Calculated properties

[PBEsol] Rb₂KAsF₆ [Fm3̄m, no. 225], sheared by +0.75% between the [001] and [110] axes: energy relative to the unstrained cell = 0.012 meV/atom, shear stress = 0.022 GPa
[PBE] A-type gadolinium oxide: density = 8.321 g/cm³, mean distance to the nearest neighbour = 2.326 Å, lattice constant a = 3.744 Å, lattice constant c = 5.960 Å, mean distance from the Gd site to its 7 nearest neighbours = 2.426 Å; vs lab value: Gd2O3 (Ia-3): density 7.61 g/cm³